When InGa3AlAs2Sb3 (#8) (under 6 GPa pressure) is calculated with GLLB-SC, the calculated E_gap is 0.94 eV.
When the Sr-Cu-Ni-Zn compound SrCuNiZn2 (#63) is calculated with HSE06, the calculated E_gap is 0.00 eV.